We ran DFT (r2SCAN) on In3La3Ru2 (C2/m) and found that its field gradient Vzz (Ru) is 16.7 ×10²¹ V/m², its field gradient's asymmetry (Ru) is 0.69, its quadrupole coupling size (Ru) is 186 MHz and its highest NQR line (Ru) is 51.8 MHz.
We ran r²SCAN+rVV10 on RbSSiTe2Tl (C2/m) and found that its field gradient Vzz (Rb) is 2.77 ×10²¹ V/m², its field gradient's asymmetry (Rb) is 0.50, its quadrupole coupling size (Rb) is 8.94 MHz, its highest NQR line (Rb) is 4.65 MHz, its field gradient Vzz (Tl) is -8.27 ×10²¹ V/m² and its field gradient's asymmetry (Tl) is 0.05.
We ran r²SCAN+U on F3LiV (R3c) and found that its field gradient Vzz (Li) is 0.087 ×10²¹ V/m², its field gradient's asymmetry (Li) is 0.00, its quadrupole coupling size (Li) is 0.084 MHz, its highest NQR line (Li) is 0.042 MHz, its field gradient Vzz (V) is 0.07 ×10²¹ V/m² and its field gradient's asymmetry (V) is 0.00.
When Sc5Te4 (I4/m) is calculated with r²SCAN+rVV10, the field gradient Vzz (Te) is 2.66 ×10²¹ V/m² and the field gradient's asymmetry (Te) is 0.16.
We ran DFT (r2SCAN) on Co2La2O3Se2 (I4/mmm) and found that its field gradient Vzz (La) is 8.17 ×10²¹ V/m², its field gradient's asymmetry (La) is 0.15, its quadrupole coupling size (La) is 40.7 MHz, its highest NQR line (La) is 8.70 MHz, its field gradient Vzz (Co) is -9.48 ×10²¹ V/m² and its field gradient's asymmetry (Co) is 0.96.
When AgBiO2 (P2_1/m) is calculated with r²SCAN+rVV10, the field gradient Vzz (Ag) is -21.8 ×10²¹ V/m², the field gradient's asymmetry (Ag) is 0.02, the field gradient Vzz (Bi) is -53.3 ×10²¹ V/m², the field gradient's asymmetry (Bi) is 0.44, the quadrupole coupling size (Bi) is 544 MHz and the highest NQR line (Bi) is 89.2 MHz.
When Al3NiZr (P2_1/m) is calculated with DFT (r2SCAN), the field gradient Vzz (Zr) is 5.77 ×10²¹ V/m², the field gradient's asymmetry (Zr) is 0.06, the quadrupole coupling size (Zr) is 24.6 MHz, the highest NQR line (Zr) is 7.36 MHz, the field gradient Vzz (Ni) is 2.91 ×10²¹ V/m² and the field gradient's asymmetry (Ni) is 0.36.
When FrO3Pa (Pm-3m) is calculated with DFT (r2SCAN), the field gradient Vzz (Fr) is 0.00 ×10²¹ V/m², the field gradient Vzz (Pa) is 0.00 ×10²¹ V/m², the field gradient Vzz (O) is 1.52 ×10²¹ V/m², the field gradient's asymmetry (O) is 0.00, the quadrupole coupling size (O) is 0.939 MHz and the highest NQR line (O) is 0.282 MHz.
We ran r²SCAN+rVV10 on Br6LiSnTl (P-31c) and found that its field gradient Vzz (Li) is 0.008 ×10²¹ V/m², its field gradient's asymmetry (Li) is 0.00, its quadrupole coupling size (Li) is 0.0075 MHz, its highest NQR line (Li) is 0.0037 MHz, its field gradient Vzz (Tl) is -4.05 ×10²¹ V/m² and its field gradient's asymmetry (Tl) is 0.00.
We ran r²SCAN+rVV10 on CdCl6Zn2 (C2/c) and found that its field gradient Vzz (Cd) is -7.09 ×10²¹ V/m², its field gradient's asymmetry (Cd) is 0.17, its field gradient Vzz (Zn) is -2.86 ×10²¹ V/m², its field gradient's asymmetry (Zn) is 0.76, its quadrupole coupling size (Zn) is 8.43 MHz and its highest NQR line (Zn) is 2.32 MHz.
When La6P2S3Te (C2/m) is calculated with r²SCAN+rVV10, the field gradient Vzz (P) is 0.34 ×10²¹ V/m², the field gradient's asymmetry (P) is 0.71, the field gradient Vzz (Te) is 1.27 ×10²¹ V/m² and the field gradient's asymmetry (Te) is 0.59.
When Cu2In2STe3 (C2) is calculated with r²SCAN+rVV10, the field gradient Vzz (Cu) is -2.24 ×10²¹ V/m², the field gradient's asymmetry (Cu) is 0.43, the quadrupole coupling size (Cu) is 11.9 MHz, the highest NQR line (Cu) is 6.14 MHz, the field gradient Vzz (In) is -2.03 ×10²¹ V/m² and the field gradient's asymmetry (In) is 0.09.